compound & space group & functional & formation energy [eV/atom] \\
\hline
Rb2MgHgF6 & Fm-3m & PBE0 & -2.73 \\
SrCa & Fd-3m, cubic & r²SCAN & 0.03 \\